{"compound": "W3MoS8", "space_group": "P-6m2, no. 187", "system": "(0001) biaxial strain, ε = +1.5%", "method": "PBE+D3(BJ)", "a [Å]": 3.199, "c [Å]": 24.10, "density [g/cm³]": 7.027, "mean nearest-neighbour (NN) spacing [Å]": 2.416, "minimum first-shell coordination distance d_min of Mo [Å]": 2.411, "longest Mo–neighbour distance in the first coordination sphere [Å]": 2.411}